At the optB88-vdW//rev-vdW-DF2 level, RhH(PF3)4(a) → Rh(PF3)4(a) + H(a) on the Rh(111) surface with a preadsorbed oxygen density of 7.6 atoms/nm² (1.57 nm² surface supercell) (remark: the same calculation in rev-vdW-DF2 missed its lab check on clean surfaces' barriers; the layer has a lower arrangement that the search missed; the search may have missed a lower arrangement of the layer) shows a transition-state energy relative to the gas-phase reactant of -0.02 eV.